Computed values

crystal	case	method	remark	result
SnO2 in the amorphous state	one Ar atom, at rest in the deepest energy well of a single cell, centered 2.06 Å from the closest atom of the undisturbed matrix, with a closest contact of 2.70 Å between Ar and O	r2SCAN+rVV10	a learned potential made the glass; bonds of the glass change	argon partial charge from Bader analysis -0.02 e; maximum host-atom displacement 1.41 Å; strain energy of the glass network 1.30 eV; residual deformation energy of the host after guest removal 0.72 eV
a-In–Ga–Zn–O with cation ratio In:Ga:Zn = 2:3:1	O atom (neighbours Ga at 1.89 Å (which has 4 O), Zn at 2.11 Å (5 O), In at 2.19 Å (6 O), In at 2.43 Å (5 O)), melt-quench model no. 5, without defects, 1 eV smearing, energy calibration from the experimental ZnO peak position	r2SCAN with a full core hole	such values missed their lab check; a learned potential made the glass	O K-edge onset energy (σ = 0.25 Mb) 531.54 eV; center of gravity of the O K-edge absorption from 528 to 548 eV 538.36 eV; O K-edge NEXAFS peak position (1st of 3) 533.2 eV; O K-edge absorption peak energy (2nd of 3 peaks) 537.7 eV; position of the 3rd of 3 oxygen K-edge X-ray absorption peaks 540.4 eV